First-principles data

Q: What does RPBE//rev-vdW-DF2 give for the reaction HCOO* → CO2* + H* on Ru(10-11) (remark: not checked against measurements)?
A: The surface reaction energy ΔE, each adsorbate in its own cell is 0.30 eV.

Task: estimate the RPBE//rev-vdW-DF2 result for the reaction MoBr* → Mo* + Br* on Si-terminated Mo3Si(110) (remark: this method puts whole depositions too far uphill).
Answer: surface reaction energy ΔE, each adsorbate in its own cell 1.00 eV

Q: What does optB88-vdW//rev-vdW-DF2 give for the reaction AlH(EtCp)* → Al(EtCp)* + H* on Al/Co-terminated CoAl(110) (remark: this method puts whole depositions too far uphill)?
A: The surface reaction energy ΔE, each adsorbate in its own cell is -0.77 eV.

Q: What does RPBE//rev-vdW-DF2 give for the reaction Ir(EtCp)(cod)* → Ir(cyclo[C(CHCH3)CHCHCHCH])(cod)* + H* on Al/Ir-terminated IrAl(110) (cod: 1,5-cyclooctadiene) (remark: this method puts whole depositions too far uphill)?
A: The surface reaction energy ΔE, each adsorbate in its own cell is -0.08 eV.

Task: estimate the rev-vdW-DF2//r²SCAN+rVV10 result for the reaction OctPO3H2 → C8H18O3P* + H* (by C-H scission; OctPO3H2 = octylphosphonic acid) on Mo (110), bare (1.54 nm² cell) (remark: not checked against measurements).
Answer: energy change of reaction from isolated reactants to adsorbed products -2.60 eV

Q: What does rev-vdW-DF2 on r²SCAN+rVV10 geometries give for the reaction Y-O + HF → Y-F + H-O of one molecule with one Y-O bond in Y2Si2O7 in non-crystalline form (mean over 3 typical bonds) (remark: the same calculation in r2SCAN+rVV10 missed its lab check on reaction energies; a learned potential made the glass; the search is unsure in glasses with a metal; many such bonds gave no path; at some sites the attacked bond doesn't fully break)?
A: The reaction energy relative to the gas-phase molecule and the pristine glass (negative = exothermic) is -0.42 eV.

Q: What does optB88-vdW//rev-vdW-DF2 give for c-[C(CH3)(O)CHCHCHCH]* → CH3C(O)CHCHCHCH* on Ir(211) (remark: not checked against measurements)?
A: The surface reaction energy ΔE, each adsorbate in its own cell is -0.08 eV.

Q: What does r²SCAN+rVV10 give for the reaction Ru(tmm)(CO)3 → Ru(tmm)(CO)2* + CO (Ru(tmm)(CO)3 = tricarbonyl(trimethylenemethane)ruthenium) at a full inhibitor layer of 3-hexyne (bound by hexyne + H* → C6H11*; 2.7 per nm²), less one molecule per cell, on amorphous MoO3 with 4.1 OH per nm² (a model of molybdenum's native oxide) (1.46 nm² cell) (remark: not checked against measurements; one patch of a glass that a learned potential made)?
A: The energy change of reaction from isolated reactants to adsorbed products is 0.99 eV and the reaction energy including product desorption, relative to the separated reactants is 0.95 eV.

Task: estimate the r²SCAN+rVV10//rev-vdW-DF2 result for C2H6* → 2 CH3* on the Si-terminated (112) surface of tetragonal WSi2 (remark: not checked against measurements).
Answer: surface reaction energy ΔE, each adsorbate in its own cell -1.60 eV

Q: What does HSE06-D3(BJ)//r²SCAN+rVV10 give for the reaction P (adatom) + As (top layer) → P (top layer) + As (adatom) (an adatom's exchange into the top layer) on clean InAs(110) (1.57 nm² cell) (remark: not checked against measurements)?
A: The ΔE_rxn is 0.03 eV.

Q: What does optB88-vdW//rev-vdW-DF2 give for the reaction W((CH3)3CN)(N(CH3)2)2* → W(N(CH3)2)2* + (CH3)3CN* on W(110) (remark: this method puts whole depositions too far uphill)?
A: The surface reaction energy ΔE, each adsorbate in its own cell is -1.21 eV.

Q: What does r²SCAN+rVV10//rev-vdW-DF2 give for dissociation of adsorbed SiH3OCH3 into SiH2OCH3* and H* on Si-terminated NbSi2(10-12) (remark: not checked against measurements; the surface itself rearranges)?
A: The surface reaction energy ΔE, each adsorbate in its own cell is -0.62 eV.

Q: What does HSE06-D3(BJ)//r²SCAN+rVV10 give for the reaction O-SiH2I* + H → O-SiHI* + H2 (hydrogen abstraction by a radical; following O-H* + SiH2I2 → O-SiH2I* + HI; the grafted Si is bonded to one O of the surface) on α-cristobalite SiO2(101) with 4.9 single silanols per nm² (1.63 nm² cell) (remark: not checked against measurements)?
A: The energy of reaction ΔEr (reactants and products both separated) is -0.65 eV, the E(adsorbed products before desorption) − E(separated reactants) is -0.76 eV and the desorption energy of the gaseous byproduct is 0.11 eV.

Q: What does optB88-vdW//rev-vdW-DF2 give for the reaction Si2* → 2 Si* on Si-terminated TaSi2(10-12) (remark: not checked against measurements; the surface itself rearranges)?
A: The surface reaction energy ΔE, each adsorbate in its own cell is 0.29 eV.

Q: What does r²SCAN on r²SCAN+rVV10 geometries give for the reaction Si-H + HF → Si-F + H2 of one molecule with one Si-H bond in a-SiC:H (42 at.% H, Si40C44H60) (at one 1.51 Å bond picked as typical, with the attacked Si bonded to 1 H and 3 C, and the leaving H to 1 Si) (remark: the same calculation in r2SCAN+rVV10 missed its lab check on reaction energies; the glass is a bond-switching model)?
A: The energy of reaction (referenced to the free gas and pristine glass, with the byproduct desorbed to the gas phase, negative when favorable) is -1.36 eV.

Q: What does optB88-vdW//r²SCAN+rVV10 give for the reaction [C5H8O2]H* + RuO4 → [C5H8O2]ORuO2(OH)* at a full inhibitor layer of pivalic acid (bound by tBuCOOH → C5H9O2* + ½ H2; 3.9 per nm²) on clean (100) surface of TiN (1.78 nm² cell) (remark: not checked against measurements; the reference layer relaxed to a lower form)?
A: The energy change of reaction from isolated reactants to adsorbed products is -0.93 eV.

Q: What does RPBE//rev-vdW-DF2 give for breakdown of CC(O)CHC(C)O already adsorbed on rhodium (211) into CC(O)CHCO* and adsorbed C (remark: not checked against measurements)?
A: The surface reaction energy ΔE, each adsorbate in its own cell is -0.14 eV.

Task: estimate the r²SCAN+rVV10//rev-vdW-DF2 result for CH2N_ad → HCN_ad + H_ad on IrSi (011) (Si-terminated, axes b < a < c) (remark: not checked against measurements).
Answer: surface reaction energy ΔE, each adsorbate in its own cell -0.18 eV

Q: What does ωB97M-V//r²SCAN+rVV10 give for the reaction OH* + CF3C2H4SH → C3H4F3S* + H2O on amorphous HfO2 with 6.7 OH per nm² (1.19 nm² cell) (remark: not checked against measurements; one patch of a glass that a learned potential made)?
A: The energy change of reaction from isolated reactants to adsorbed products is -0.95 eV, the reaction energy including product desorption, relative to the separated reactants is 0.58 eV and the desorption energy E_des of the gas-phase product is 1.53 eV.

Task: estimate the RPBE//rev-vdW-DF2 result for the reaction NH2N* → NH2* + N* on Mo/N-terminated β-Mo2N(001) (remark: not checked against measurements).
Answer: surface reaction energy ΔE, each adsorbate in its own cell -1.75 eV

Q: What does optB88-vdW//r²SCAN+rVV10 give for the reaction O-H* + MoO2Cl2 → O-MoO2Cl* + HCl at a full inhibitor layer of butylamine (bound by BuNH2 + OH* → C4H10N* + H2O; 3.6 per nm²) on amorphous Al2O3 surface with an OH density of 7.2 nm⁻² (1.11 nm² cell) (remark: not checked against measurements; one patch of a glass that a learned potential made; the slab has a lower form)?
A: The energy change of reaction from isolated reactants to adsorbed products is -0.45 eV.

Q: What does HSE06-D3(BJ)//r²SCAN+rVV10 with a ωB97M-V cluster correction give for the etch step (*Si)2(*SiCl)Si• + COF2(g) → (*Si)2(*SiCl)SiF + COF(g) (the dangling bond taking F from COF2) on dimerized Si(100)-(2×1) with one terminal Si-Cl bond per dimer atom (1.18 nm² cell) (remark: not checked against measurements)?
A: The energy of reaction for infinitely separated reactants and products is -0.45 eV, the ΔE_rxn from isolated reactants to adsorbed products (before desorption) is -0.60 eV and the desorption energy E_des of the volatile product is 0.15 eV.

Q: What does HSE06-D3(BJ)//r²SCAN+rVV10 give for the reaction N-H* + Hf(MeCp)2Me(OMe) → N-Hf(MeCp)2Me* + MeOH (Hf(MeCp)2Me(OMe) = methoxo(methyl)bis(methylcyclopentadienyl)hafnium) at a full inhibitor layer of acetylacetone (enol) (bound by Hacac + NH2* → C5H7O2* + NH3; 3.4 per nm²), less one molecule per cell, on amorphous Si3N4 with 4.3 NH2 and 4.3 NH per nm² (1.16 nm² cell) (remark: not checked against measurements; its edge-sharing tetrahedra may be unusually reactive; one patch of a glass that a learned potential made; the slab has a lower form)?
A: The reaction energy including product desorption, relative to the separated reactants is 1.60 eV.

Task: estimate the RPBE//rev-vdW-DF2 result for the reaction TiHF3* → TiF3* + H* on Al-terminated Al3Ti(110) (remark: this method puts whole depositions too far uphill).
Answer: surface reaction energy ΔE, each adsorbate in its own cell 0.53 eV